## Au2CuSn4 [C2/m], +1.5% biaxial strain in the (010) plane
r2SCAN results
maximum distance from Cu to its first-shell neighbors: 2.745 Å
out-of-plane strain ε$_{⊥}$ for the (010) orientation: -1.524 %